Formula  Space group  System  Functional  Remark  Cell volume per atom [A^3/atom]
Pb7SSe3Te3  Cm, no. 8  -  LDA  -  28.9
TiVO4  P21/m, no. 11  ε_biax = -3% in the (100) plane  GGA-PBE  doubtful: the cells may differ in a second way, such as a distortion that only some of them made, so their differences needn't come from the stated change  15.4
LaTiFe4Si4  C2/m, no. 12  -1.5% axial strain in the [010] direction  PET-OMat-S (machine-learned potential)  -  14.5
Sn3GeSi2N8  Pm, no. 6  ε_biax = -0.8% in the (010) plane  SevenNet-0 (machine-learned potential)  -  14.0